{"formula": "Zr₃Ru₂Rh₄B₆", "sg": "P1", "xc": "DFT (r2SCAN)", "current spin polarization P (majority minus minority) [%]": 8, "smallest principal plasma frequency [eV]": 1.23, "intraband plasma frequency maximised over crystal directions [eV]": 2.05, "ρ × λ [10⁻¹⁶ Ω m²]": 30.4, "ρλ along the best axis [10⁻¹⁶ Ω m²]": 20.0, "(ρλ)_max (worst axis) [10⁻¹⁶ Ω m²]": 45.8}
{"formula": "TiO", "sg": "Fm-3m", "xc": "DFT (r2SCAN)", "current spin polarization P (majority minus minority) [%]": 0.0, "smallest principal plasma frequency [eV]": 5.64, "intraband plasma frequency maximised over crystal directions [eV]": 5.64, "ρ × λ [10⁻¹⁶ Ω m²]": 7.6, "ρλ along the best axis [10⁻¹⁶ Ω m²]": 7.6, "(ρλ)_max (worst axis) [10⁻¹⁶ Ω m²]": 7.6}
{"formula": "TiBeSi", "sg": "P63/mmc", "xc": "DFT (r2SCAN)", "current spin polarization P (majority minus minority) [%]": 0.0}
{"formula": "K₂Au₃", "sg": "Immm", "xc": "r2SCAN+rVV10", "current spin polarization P (majority minus minority) [%]": 0.0, "square root of the Fermi-surface average of v_F² [10⁵ m/s]": 9.82, "smallest principal plasma frequency [eV]": 2.50, "ρ × λ [10⁻¹⁶ Ω m²]": 26.9, "ρλ along the best axis [10⁻¹⁶ Ω m²]": 20.5, "(ρλ)_max (worst axis) [10⁻¹⁶ Ω m²]": 59.8}
{"formula": "ScMoC2", "sg": "Pmmn", "xc": "DFT (r2SCAN)", "current spin polarization P (majority minus minority) [%]": 0.0, "smallest principal plasma frequency [eV]": 1.53, "intraband plasma frequency maximised over crystal directions [eV]": 2.14, "ρ × λ [10⁻¹⁶ Ω m²]": 25.9, "ρλ along the best axis [10⁻¹⁶ Ω m²]": 20.9, "(ρλ)_max (worst axis) [10⁻¹⁶ Ω m²]": 38.2}
{"formula": "Sr₅In₄N₂", "sg": "Immm", "xc": "r2SCAN+rVV10", "current spin polarization P (majority minus minority) [%]": 0.0, "square root of the Fermi-surface average of v_F² [10⁵ m/s]": 6.76, "smallest principal plasma frequency [eV]": 0.33, "ρ × λ [10⁻¹⁶ Ω m²]": 32.6, "ρλ along the best axis [10⁻¹⁶ Ω m²]": 16.8, "intraband plasma frequency maximised over crystal directions [eV]": 4.96}
{"formula": "Ba₂Sr₃Ge₃", "sg": "I4cm", "xc": "DFT (r2SCAN)", "current spin polarization P (majority minus minority) [%]": 0.0, "smallest principal plasma frequency [eV]": 0.56, "intraband plasma frequency maximised over crystal directions [eV]": 0.73, "ρ × λ [10⁻¹⁶ Ω m²]": 269.4, "ρλ along the best axis [10⁻¹⁶ Ω m²]": 218.8, "(ρλ)_max (worst axis) [10⁻¹⁶ Ω m²]": 501.8}
{"formula": "Hf₃ReRu₂Si₃", "sg": "Amm2", "xc": "r2SCAN+rVV10", "current spin polarization P (majority minus minority) [%]": 0.0, "square root of the Fermi-surface average of v_F² [10⁵ m/s]": 5.25, "smallest principal plasma frequency [eV]": 1.74, "ρ × λ [10⁻¹⁶ Ω m²]": 23.9, "ρλ along the best axis [10⁻¹⁶ Ω m²]": 10.3, "(ρλ)_max (worst axis) [10⁻¹⁶ Ω m²]": 77.4}